Simulation summary

formula	symmetry	method	enthalpy of mixing ΔH_mix from the C2/m end members W2O3I4 and W2O3Br4 [meV/atom]
W2O3IBr3	No. 8	rev-vdW-DF2	-10.10